W2IrRh3Al2 in I4mm, No. 107 was studied in r²SCAN, where its aggregate shear-wave velocity V_S equals 3.420 km s⁻¹ and its elastic-constant Debye temperature T_D equals 469.7 K.